Simulation summary

| formula | symmetry | system | theory | remark | eigenvalue of A(²⁹Si) closest to zero [MHz] | intermediate-magnitude principal value of the ²⁹Si hyperfine tensor [MHz] | largest-magnitude principal value of the ²⁹Si hyperfine tensor [MHz] |
|---|---|---|---|---|---|---|---|
| diamond cubic Si | - | tin–nitrogen complex (Sn(Si)–N(Si)), charge 0, spin 1/2, about C3v symmetry, nucleus: Si with 4 Si at 2.35 to 2.37 Å, 7.63 Å from the atom with the most spin, mean of 3 alike | HSE06 | rough, as it's sensitive to the k-mesh; the isotropic part lacks core polarization | -8.45 | -8.63 | -9.80 |
| beta-Si3N4 | - | substitutional chromium impurity at the silicon site (Cr(Si)), charge 0, spin 1, about Cs symmetry, nucleus: Si with 4 N at 1.73 to 1.74 Å, 2.98 Å from the atom with the most spin | HSE06 | the isotropic part lacks core polarization | -9.16 | -9.29 | -12.2 |
| alpha-quartz SiO2 | #154 | oxygen–arsenic complex (O(i)–As(Si)), charge 0, spin 1/2, about C1 symmetry, nucleus: Si with 4 O at 1.60 to 1.61 Å, 3.57 Å from the atom with the most spin | HSE06 | the isotropic part lacks core polarization | 1.60 | 2.33 | 2.53 |
| zinc-blende Si0.5Ge0.5 | #216 | vacancy–vacancy complex (V(Si)–V(Ge)), an ordered alloy, charge +1, spin 1/2, about Cs symmetry, nucleus: Si with 4 Ge at 2.40 to 2.41 Å, 3.92 Å from the atom with the most spin | HSE06 | the isotropic part lacks core polarization | -21.8 | -22.5 | -35.1 |
| bixbyite In2O3 | Ia-3 | Si on In's site next to interstitial O, charge 0, spin 1/2, on the In site with 6 O at a mean 2.19 Å, about C1 symmetry, nucleus: Si with 4 O at 1.62 to 1.68 Å, part of the defect, 3.49 Å from the atom with the most spin | HSE06 | this charge is never the stable one; the isotropic part lacks core polarization | -4.08 | -4.70 | -15.3 |
| 3C-SiC | - | carbon self-interstitial (C(i)), 3C polytype, charge 0, spin 1, about D2d symmetry, nucleus: Si with 4 C at 1.85 to 1.89 Å, 4.37 Å from the atom with the most spin, mean of 8 alike | HSE06 | the isotropic part lacks core polarization | -6.70 | -6.76 | -8.98 |
| hafnon (HfSiO4) | - | vacancy–vacancy complex (V(Si)–V(O)), charge -3, spin 1/2, about Cs symmetry, nucleus: Si with 4 O at 1.63 Å, 2.93 Å from the atom with the most spin | HSE06 | the isotropic part lacks core polarization | -46.8 | -47.2 | -49.6 |
| Si2N2O | #36 | substitutional titanium impurity at the silicon site (Ti(Si)), charge -1, spin 1/2, about C1 symmetry, nucleus: Si with 1 O at 1.63 Å and 3 N at 1.67 to 1.74 Å, 3.01 Å from the atom with the most spin | HSE06 | the isotropic part lacks core polarization | -29.2 | -29.7 | -34.0 |